Simulation summary

pristine InAs(110), surface As atom (bonded to 3 In, and to Ti of the adsorbate; 0.4 Å below the adsorbate-free surface's top heavy atom) beside the adsorbed product of the step TiCl4 → TiCl3* + Cl*, θ = 0.64 nm⁻² by r²SCAN+rVV10 (remark: the product may have lower forms) → minimum bond distance r_min(As–In) 2.68 Å, longest As–In bond length 2.78 Å, interatomic distance of the As-Ti bond (substrate to adsorbate) 2.43 Å